Computed values

Within r2SCAN+rVV10, an unsupported (010) nanosheet comprising 6 cationic layers of m-Hf0.5Zr0.5O2 (P21/c) (Hf/Zr alternating plane by plane, after adsorption of 1 NH3 per side per 27 Å² cell) (remark: not checked against measurements; sensitive to the arrangement of H) is found to have an avg. bond length of OH bound to 2 cations (lower-E_vac face) of 2.16 Å and an average Bader charge of OH bridging 2 cations on the termination with the lower vacuum level of -0.70 e.